Simulation summary

## NbMo3C2N2 (space group No. 187), point defect Vac_Mo× (next to 6 C), supercell size: 32 atoms
r2SCAN results
average outward movement of the atoms coordinating the defect site: 0.085 angstrom
maximum atomic displacement in the host lattice: 0.266 angstrom

## W2Sn2S7Se (space group No. 8), point defect Sn_W×, supercell size: 36 atoms
r2SCAN results
average outward movement of the atoms coordinating the defect site: 0.219 angstrom
maximum atomic displacement in the host lattice: 0.733 angstrom

## Ga3AlAs2Sb2 (space group Cmm2), neutral As vacancy, 32-atom cell
r2SCAN results
average outward movement of the atoms coordinating the defect site: -0.177 angstrom
maximum atomic displacement in the host lattice: 0.674 angstrom

## Ba3Sr2Ca (space group No. 65), point defect Ba_Sr×, supercell size: 24 atoms
r2SCAN results
average outward movement of the atoms coordinating the defect site: 0.010 angstrom
maximum atomic displacement in the host lattice: 0.022 angstrom

## NaBaAgSnS4 (space group I-4), neutral S vacancy, 32-atom cell
r2SCAN results
average outward movement of the atoms coordinating the defect site: -0.160 angstrom
maximum atomic displacement in the host lattice: 0.474 angstrom

## YCo4Ni8 (space group No. 12), point defect Y_Co×, supercell size: 26 atoms
r2SCAN results
average outward movement of the atoms coordinating the defect site: 0.148 angstrom
maximum atomic displacement in the host lattice: 0.294 angstrom

## BaZnGa2Al (space group No. 119), point defect Al_Ga×, supercell size: 25 atoms
r2SCAN results
average outward movement of the atoms coordinating the defect site: 0.016 angstrom
maximum atomic displacement in the host lattice: 0.042 angstrom

## AuIn (space group No. 11), point defect Au_In×, supercell size: 24 atoms
r2SCAN results
average outward movement of the atoms coordinating the defect site: -0.003 angstrom
maximum atomic displacement in the host lattice: 0.048 angstrom

## RuCoGaSi (space group No. 216), point defect Ga_Si×, supercell size: 32 atoms
r2SCAN results
average outward movement of the atoms coordinating the defect site: 0.051 angstrom
maximum atomic displacement in the host lattice: 0.054 angstrom

## Au4ZnGe (space group No. 70), point defect Au_Zn×, supercell size: 36 atoms
PBEsol results
average outward movement of the atoms coordinating the defect site: 0.097 angstrom
maximum atomic displacement in the host lattice: 0.312 angstrom

## PtPd2Cu9 (space group P4/mmm), neutral Cu vacancy (site 4 of 4), 48-atom cell
r2SCAN results
average outward movement of the atoms coordinating the defect site: -0.024 angstrom
maximum atomic displacement in the host lattice: 0.067 angstrom

## RbMnP (space group No. 129), point defect Vac_P×, supercell size: 24 atoms
PBEsol results
average outward movement of the atoms coordinating the defect site: -0.022 angstrom
maximum atomic displacement in the host lattice: 0.070 angstrom

## ScAuIn (space group No. 189), point defect Vac_Au× (next to 6 In and 3 Sc), supercell size: 27 atoms
r2SCAN results
average outward movement of the atoms coordinating the defect site: -0.101 angstrom
maximum atomic displacement in the host lattice: 0.343 angstrom

## La2IrNi4Sb3 (space group P-4m2), neutral La vacancy, 30-atom cell
r2SCAN results
average outward movement of the atoms coordinating the defect site: -0.017 angstrom
maximum atomic displacement in the host lattice: 0.206 angstrom

## HfTaSe2Te2 (space group No. 2), point defect Vac_Te× (next to 1 Hf and 2 Ta), supercell size: 24 atoms
r2SCAN+D3(BJ) results
average outward movement of the atoms coordinating the defect site: 0.341 angstrom
maximum atomic displacement in the host lattice: 0.503 angstrom

## Hf4ZrS8Te2 (space group P3m1), neutral Zr-on-Hf antisite (site 4 of 4), 45-atom cell
r2SCAN+D3(BJ) results
average outward movement of the atoms coordinating the defect site: 0.031 angstrom
maximum atomic displacement in the host lattice: 0.032 angstrom

## TaSn3S4Se4 (space group No. 10), point defect Vac_Se× (next to 1 Sn and 2 Ta), supercell size: 24 atoms
r2SCAN+D3(BJ) results
average outward movement of the atoms coordinating the defect site: -0.074 angstrom
maximum atomic displacement in the host lattice: 1.316 angstrom

## nickel trialuminide (space group No. 47), point defect Vac_Al× (next to 10 Al and 2 Ni), supercell size: 32 atoms
r2SCAN results
average outward movement of the atoms coordinating the defect site: -0.044 angstrom
maximum atomic displacement in the host lattice: 0.137 angstrom

## Ga8Te3Se4S (space group No. 6), point defect S_Te× (site 2 of 3), supercell size: 32 atoms
r2SCAN+D3(BJ) results
average outward movement of the atoms coordinating the defect site: -0.080 angstrom
maximum atomic displacement in the host lattice: 0.115 angstrom

## YRh2NiSi2 (space group No. 74), point defect Vac_Y×, supercell size: 36 atoms
r2SCAN results
average outward movement of the atoms coordinating the defect site: -0.010 angstrom
maximum atomic displacement in the host lattice: 0.223 angstrom

## Ti2MoRu (space group No. 123), point defect Vac_Mo×, supercell size: 32 atoms
r2SCAN results
average outward movement of the atoms coordinating the defect site: -0.025 angstrom
maximum atomic displacement in the host lattice: 0.031 angstrom

## SrScSb (space group No. 129), point defect Vac_Sr×, supercell size: 24 atoms
r2SCAN results
average outward movement of the atoms coordinating the defect site: 0.048 angstrom
maximum atomic displacement in the host lattice: 0.212 angstrom

## SrAl3Si (space group No. 107), point defect Vac_Sr×, supercell size: 45 atoms
r2SCAN results
average outward movement of the atoms coordinating the defect site: -0.045 angstrom
maximum atomic displacement in the host lattice: 0.084 angstrom

## Co3NiGe8 (space group No. 5), point defect Vac_Co× (site 3 of 3), supercell size: 36 atoms
r2SCAN results
average outward movement of the atoms coordinating the defect site: -0.010 angstrom
maximum atomic displacement in the host lattice: 0.141 angstrom

## Ba7Ca (space group Fm-3m), neutral Ba vacancy (next to 10 Ba and 2 Ca), 32-atom cell
r2SCAN results
average outward movement of the atoms coordinating the defect site: -0.068 angstrom
maximum atomic displacement in the host lattice: 0.145 angstrom

## ScRh6As4 (space group P-6m2), neutral Rh vacancy (11-fold site), 33-atom cell
r2SCAN results
average outward movement of the atoms coordinating the defect site: -0.038 angstrom
maximum atomic displacement in the host lattice: 0.162 angstrom

## Ir3NiB3 (space group No. 148), point defect Ni_Ir×, supercell size: 28 atoms
r2SCAN results
average outward movement of the atoms coordinating the defect site: -0.034 angstrom
maximum atomic displacement in the host lattice: 0.120 angstrom

## Pt2B (space group No. 70), point defect Vac_Pt×, supercell size: 24 atoms
r2SCAN results
average outward movement of the atoms coordinating the defect site: 0.231 angstrom
maximum atomic displacement in the host lattice: 0.599 angstrom

## Y2InP (space group No. 166), point defect Y_In×, supercell size: 28 atoms
r2SCAN results
average outward movement of the atoms coordinating the defect site: 0.117 angstrom
maximum atomic displacement in the host lattice: 0.358 angstrom

## SrAgIn2 (space group No. 63), point defect Vac_In×, supercell size: 32 atoms
r2SCAN results
average outward movement of the atoms coordinating the defect site: -0.030 angstrom
maximum atomic displacement in the host lattice: 0.292 angstrom

## MgSc2Sn2 (space group No. 127), point defect Sc_Sn×, supercell size: 30 atoms
r2SCAN results
average outward movement of the atoms coordinating the defect site: 0.042 angstrom
maximum atomic displacement in the host lattice: 0.156 angstrom

## yttrium scandium aluminum garnet (space group No. 230), point defect Sc_Al×, supercell size: 80 atoms
HSE06 results
average outward movement of the atoms coordinating the defect site: 0.173 angstrom
maximum atomic displacement in the host lattice: 0.191 angstrom